TaNbB4 [P6/mmm], 2 + 2 superlattice by PET-OMAD-S (machine-learned potential) → C44 221.8 GPa, Poisson's ratio ν_H in the Hill approximation 0.212, polycrystalline longitudinal elastic wave velocity v_l 7.276 km s⁻¹, speed of sound (shear waves, polycrystal) 4.397 km s⁻¹, θ_D^el 693.9 K
Rb2MnBr2Cl2 [I4/mmm], 1 + 1 superlattice by PBEsol (remark: not the ground state) → highest Γ-point phonon frequency of the simulation cell 214.4 cm-1, Poisson's ratio ν_H in the Hill approximation 0.311, polycrystalline longitudinal elastic wave velocity v_l 3.045 km s⁻¹, speed of sound (shear waves, polycrystal) 1.593 km s⁻¹, θ_D^el 170.6 K
Ag4PtAu [P-3m1], 4 + 4 superlattice by LDA → computed band gap E_g 0.00 eV
wurtzite zinc sulphide by AFQMC → E_coh per atom 3.225 eV atom⁻¹ [observed: ZnS (phase not stated): cohesive energy 143.4 kcal/mol]